Calculated properties

Formula  Symmetry  System  Functional  Outer atoms move out from slab middle (Ga) [Å]
Ga2TeS2  I41md  (110) surface, ending in Ga over half a plane of S and Te  r²SCAN+rVV10  -0.53